Simulation summary

| Compound | Space group | Case | Functional | Result |
|---|---|---|---|---|
| Zn2AuInO4 | P-6m2, #187 | - | r2SCAN meta-GGA | net moment 0.00 μB per atom |
| Cu5ScO4 | P-3m1, #164 | - | r2SCAN meta-GGA | volume 12.9 Å³ per atom |
| FeSi3 | C2/c | - | r2SCAN meta-GGA | energy of formation -0.12 eV per atom |
| BaV2F12 | Fd-3, #203 | - | r2SCAN0 | net moment 0.00 μB per atom |
| Co6Pd3C | P63/mmc, #194 | - | r2SCAN meta-GGA | bulk modulus 170 GPa |
| MgTi3O4 | P-31m | - | r2SCAN+U | volume 10.7 Å³ per atom |
| Li2Cu2O3 | P-1, #2 | - | r2SCAN meta-GGA | largest atomic moment 0.64 μB; magnetisation 0.00 T; lead of parallel spins over the best other order -34 meV per magnetic atom |
| TlTaS3 | Pnma, #62 | - | r2SCAN+rVV10 | shear modulus 20 GPa; Young's modulus 52 GPa |
| Ni5Si | Cmmm | (151) surface | r2SCAN meta-GGA | work function 4.81 eV |
| (CH4ON2)2(As4O6) | P-4m2 | - | HSE06+D3 | energy of formation -0.73 eV per atom |
| LaCo6Si6 | R-3m, #166 | treated as non-magnetic | r2SCAN meta-GGA | energy of formation -0.27 eV per atom |
| Y4Mn3Ga4Al | R3m | - | r2SCAN meta-GGA | energy of formation -0.44 eV per atom |